DFT results

DFT (PBEsol) run on WMo2S4TeSe, two-dimensional crystal, -3% biaxial strain in its plane finished: strain energy = 28.62 meV atom⁻¹, mean in-plane 2D stress (positive = tensile) = -5.330 N/m
DFT (PBEsol) run on HfGeSi4N8 (I-4), +1.5% uniaxial strain along [001] finished: V/N = 10.8 A^3/atom
DFT (PBE) run on Ta4Ni4Si7 (I4/mmm) finished: formation energy = -0.56 eV per atom
DFT (PBEsol) run on SnSiO4 (Cmmm), +0.5% biaxial strain in the (010) plane finished: unit-cell parameter a = 6.311 Å, b = 6.429 Å, unit-cell edge length c = 2.972 Å, calculated density = 5.806 g/cm3, mean NN distance = 1.848 Å, distance from tin to the closest atom in its first coordination shell = 2.031 Å
DFT (PBEsol) run on YLu2F9 (P-3m1), +3% uniaxial strain along [11-20] (remark: doubtful) finished: V/N = 14.2 A^3/atom
SCAN run on HfZr2O6 (I4/mmm) finished: calculated E_g (direct) = 4.075 eV
DFT (PBE) run on ZnGeP2 (R3m) finished: density of states within about 0.2 eV of the Fermi energy = 0.128 states/eV per atom
DFT-LDA run on HfTi2Ni2Si3 (Pm) finished: density of states within about 0.2 eV of the Fermi energy = 1.009 states/eV per atom
DFT (PBEsol) run on Na6Cl5I (Cmmm) finished: V/N = 24.0 A^3/atom
DFT (PBE) run on TiNb3Li4 (Im-3m), -3% biaxial strain in the (111) plane (remark: without LO-TO splitting) finished: top zone-centre optical mode = 532 1/cm
rev-vdW-DF2 run on GeSi5C5Sn (P3m1), +2.4% biaxial strain in the (0001) plane finished: lattice strain perpendicular to the (0001) planes = -0.316 %
PET-MAD-S 1.6+D3(BJ) (machine-learned potential) run on Ga2AlP3 (I-4m2), on the lattice of Ga2AlAs3 finished: arithmetic mean of the Voigt and Reuss shear moduli = 44.38 GPa, Hill-averaged Young's modulus = 103.1 GPa, stiffness matrix element C11 = 116.1 GPa, stiffness matrix element C12 = 7.06 GPa, stiffness matrix element C13 = 29.12 GPa, stiffness matrix element C33 = 94.38 GPa
GFN1-xTB (tight binding) run on Al6P4AsSb (Cm) finished: bulk modulus K = 70 GPa
DFT (PBE) run on Ag2S (Cmcm) finished: arithmetic mean of the Voigt and Reuss shear moduli = 8.32 GPa, Hill-averaged Young's modulus = 22.45 GPa, ν_VRH = 0.350, longitudinal sound speed in the polycrystalline material = 2.433 km s⁻¹, speed of sound (shear waves, polycrystal) = 1.169 km s⁻¹
DFT (r2SCAN) run on SrLa2P2Cl2 (Cc), +1% biaxial strain in the (001) plane finished: calculated band-gap energy = 1.31 eV
PET-MAD-S 1.6+D3(BJ) (machine-learned potential) run on SnSiSSe3 (P3m1) finished: bulk modulus K = 37 GPa